Simulation summary

Calculations on the etch step (*C)3Si• + NF3(g) → (*C)3SiF + NF2(g) (the dangling bond taking F from NF3) on 4H-SiC(0001), with one H on each top Si atom (0.98 nm² cell) with r2SCAN+rVV10 (remark: on the hexagonally stacked one of this polytype's two terraces) yield a Si-F distance at the transition state (a bond that the reaction forms) of 2.71 Å, a F-N distance at the transition state (a bond that the reaction breaks) of 1.49 Å and a lower bound on the transition state's imaginary frequency of 253 cm-1.